Calculated properties

Within r2SCAN with semicore states, a Ga atom (bonded to 5 O at 1.89 to 2.03 Å) in indium gallium oxide (amorphous, 1 In per 2 Ga) (defect-free quenched configuration #1) (remark: such values missed their lab check; a learned potential made the glass) is found to have a ⁷¹Ga quadrupolar coupling constant C_Q of 11.2 MHz.

Within HSE06 on r2SCAN geometries, a Ga atom (bonded to 4 O; 2.96 Å from the defect) at interstitial H (charge +1; as a hydroxyl; nearest metals Zn at 2.4 Å, In at 2.5 Å, Zn at 2.6 Å, In at 2.7 Å and Ga at 3.0 Å) in a-InGaZnO (In:Ga:Zn = 4:2:3) (remark: such values missed their lab check; a learned potential made the glass; the sign means little, as η is near 1) is found to have a ⁷¹Ga quadrupolar coupling constant C_Q of 13.5 MHz.

Within r²SCAN, a Ga atom (bonded to 4 O; 2.93 Å from the defect) at interstitial H (charge +1; as a hydroxyl; nearest metals Ga at 2.3 Å, Zn at 2.6 Å, Zn at 2.7 Å, Ga at 2.9 Å and In at 3.1 Å) in low-density amorphous InGaZnO4 (5.53 g/cm³) (remark: such values missed their lab check; a learned potential made the glass; the sign means little, as η is near 1) is found to have a ⁷¹Ga quadrupolar coupling constant C_Q of -10.8 MHz and a η_Q of 0.91.

A Ga atom (bonded to 4 O; 3.32 Å from the defect) at an O vacancy holding one H (charge -1; as H on metal; the missing O was bonded to 3 Ga; nearest metals Ga at 1.5 Å, Ga at 1.7 Å, Ga at 1.9 Å, Ga at 3.3 Å and Ga at 3.5 Å) in amorphous Ga-Zn oxide (Ga:Zn = 5:1) was studied in HSE06 on r2SCAN geometries (remark: such values missed their lab check; a learned potential made the glass; metals trap two of the electrons, and in HSE06 such forms are almost never as stable as charge +1), where its ⁷¹Ga quadrupolar coupling constant C_Q equals 24.4 MHz.

A Ga atom (bonded to 4 O at 1.81 to 1.89 Å) (the 2nd highest in coupling of 3 such) in amorphous In-Ga-Zn oxide (In:Ga:Zn = 1:2:1) (defect-free, quenched sample 4) was studied in r²SCAN (remark: such values missed their lab check; a learned potential made the glass), where its ⁷¹Ga quadrupolar coupling constant C_Q equals -12.5 MHz and its η_Q equals 0.76.

Within r²SCAN, a Ga atom (bonded to 5 O; 2.65 Å from the defect) at interstitial H (charge +1; as a hydroxyl; nearest metals Ga at 2.4 Å, Ga at 2.5 Å, Ga at 2.6 Å, Ga at 2.6 Å and Ga at 2.7 Å) in Ga2O3 in the amorphous phase (remark: such values missed their lab check; a learned potential made the glass) is found to have a ⁷¹Ga quadrupolar coupling constant C_Q of -15.7 MHz and a η_Q of 0.33.

A Ga atom (bonded to 4 O; 4.00 Å from the defect) at an O vacancy holding one H (charge -1; as H on metal; the missing O was bonded to 2 In and 1 Ga; nearest metals In at 1.4 Å, In at 1.8 Å, Ga at 2.3 Å, Zn at 3.4 Å and Zn at 3.4 Å) in amorphous In-Ga-Zn oxide (In:Ga:Zn = 1:3:2) was studied in HSE06 on r2SCAN geometries (remark: such values missed their lab check; a learned potential made the glass; metals trap two of the electrons, and in HSE06 such forms are almost never as stable as charge +1), where its ⁷¹Ga quadrupolar coupling constant C_Q equals 16.2 MHz.

Within HSE06 on r2SCAN geometries, a Ga atom (bonded to 4 O; to 6 O without the defect; 3.73 Å from the defect) at an O vacancy (charge +2; the missing O was bonded to 4 In; nearest metals In at 2.1 Å, In at 2.2 Å, In at 2.6 Å, In at 2.9 Å and In at 3.5 Å) in a-InGaZnO (In:Ga:Zn = 2:1:1) (remark: such values missed their lab check; a learned potential made the glass) is found to have a ⁷¹Ga quadrupolar coupling constant C_Q of 15.1 MHz.

A Ga atom (bonded to 5 O at 1.82 to 2.23 Å) in a-InGaZnO (In:Ga:Zn = 2:2:1) (defect-free quenched configuration #7) was studied in HSE06 on r2SCAN geometries (remark: such values missed their lab check; a learned potential made the glass), where its ⁷¹Ga quadrupolar coupling constant C_Q equals -29.4 MHz.

Within r²SCAN, a Ga atom (bonded to 5 O; to 4 O without the defect; 3.89 Å from the defect) at an O vacancy holding one H (charge -1; as H on metal; the missing O was bonded to 3 Ga; nearest metals Ga at 2.1 Å, Ga at 2.2 Å, Ga at 2.3 Å, Ga at 3.1 Å and Ga at 3.7 Å) in indium gallium oxide (amorphous, 1 In per 5 Ga) (remark: such values missed their lab check; a learned potential made the glass; metals trap two of the electrons, and in HSE06 such forms are almost never as stable as charge +1; includes a lasting rearrangement of the glass) is found to have a ⁷¹Ga quadrupolar coupling constant C_Q of 23.9 MHz and a η_Q of 0.39.

A Ga atom (bonded to 4 O; 2.88 Å from the defect) at interstitial H (charge -1; as a hydroxyl; nearest metals In at 2.4 Å, In at 2.5 Å, In at 2.6 Å, Ga at 2.9 Å and In at 2.9 Å) in indium gallium oxide (amorphous, 3 In per 1 Ga) was studied in r²SCAN (remark: such values missed their lab check; a learned potential made the glass; it may ionize in a larger cell; metals trap two of the electrons, and in HSE06 such forms are almost never as stable as charge +1), where its ⁷¹Ga quadrupolar coupling constant C_Q equals -15.9 MHz and its η_Q equals 0.78.